* nickel gold silicide Ni4Au2Si7, (001)-oriented slab, ~8 Å thick, outermost Ni replaced by Co: DFT-LDA density of states N(E) averaged over approximately EF ± 0.2 eV 0.602 states/eV per atom
* Mo3Ru intermetallic (Pm-3n), copper at the ruthenium position (Cu_Ru), substitution level 1/8: r²SCAN+SOC density of states N(E) averaged over approximately EF ± 0.4 eV 0.988 states/eV per atom
* Rb2TiCl4Br2(100) surface (I4/mmm), film thickness 7.1 Å: HSE06 hybrid DFT theoretical direct gap Eg,dir 3.311 eV
* Mg2Zr2Ti (I4/mmm), (110) surface, 6.4 Å film: PET-MAD-S 1.6 (machine-learned potential) surface formation energy 1.42 J/m2
* iron manganese sulfide FeMn2S4 (Cm), neutral missing iron atom (V_Fe), 28 atoms per supercell: HSE06 hybrid DFT density of states N(E) averaged over approximately EF ± 0.4 eV 0.133 states/eV per atom, spin polarization ratio near the Fermi energy 3.65 %, net magnetic moment of the simulation cell (spin only) 1.979 Bohr magnetons, maximum local spin moment 4.017 Bohr magnetons
* barium gold indium silicide BaAuIn2Si (I4mm): PET-MAD-S 1.6 (machine-learned potential) elastic tensor component C44 37.65 GPa, isotropic Poisson ratio (VRH) 0.280, isotropic aggregate VP 3.551 km/s, aggregate shear-wave velocity VS 1.964 km/s, Debye temperature derived from elastic moduli 222.3 K
* strontium lanthanum cobalt hydride SrLaCoH6 (F-43m), neutral missing cobalt atom (V_Co), 36 atoms per supercell: GGA-PBEsol density of states N(E) averaged over approximately EF ± 0.4 eV 0.291 states/eV per atom, maximum local spin moment 0.000 Bohr magnetons
* Sn3Ge4Si5 (Pm), lead at the silicon position (Pb_Si) (site 3 of 5), substitution level 1/10: r2SCAN meta-GGA a-axis lattice constant 7.189 Å, unit-cell edge length b 4.146 Å, c lattice constant 10.15 Å, doped-site bond distance d_avg, averaged over the 4 nearest neighbours 2.648 Å, atomic volume change ΔΩ/Ω0 3.182 %
* hafnium molybdenum oxide HfMoO4 (I41/amd), (110) facet, film thickness 7.0 Å: GGA-PBEsol conduction band minimum below the vacuum level 3.19 eV
* La2Au3 (I4/mmm): DFT-LDA density of states N(E) averaged over approximately EF ± 0.4 eV 0.645 states/eV per atom
* post-perovskite CaIrO3, antimony at the iridium position (Sb_Ir), substitution level 1/6: r2SCAN meta-GGA density of states N(E) averaged over approximately EF ± 0.4 eV 0.416 states/eV per atom
* Al2S2Se (I41md), neutral antisite sulfur on the selenium sublattice (S_Se), 40-atom host supercell, chemical potentials taken from the elemental phases: MS2 (remark: doubtful: it includes the strain energy of another functional's geometry) E_f -0.32 eV
* hafnium niobium tungsten carbide HfNbWC3 (P3m1), titanium at the hafnium position (Ti_Hf), substitution level 1/4: r2SCAN meta-GGA (remark: doubtful: the cells may differ in a second way, such as a distortion that only some of them made, so their differences needn't come from the stated change) ΔE_sub -0.16 eV
* MgCdSTe(11-20) surface (R3m), film thickness 8.6 Å: PET-MAD-S 1.6+D3(BJ) (machine-learned potential) surface formation energy 0.43 J/m2
* AuCu3-type YTl3: OFR2 (remark: doubtful: it includes the strain energy of another functional's geometry) ΔHf -0.29 eV/atom
* Nb10CuRh intermetallic (C2/m): r²SCAN+SOC (remark: doubtful: the cell and its end members may not have kept one structure) E_mix (ref. Nb5Rh and Nb5Cu, both Cmmm) 2.799 meV/atom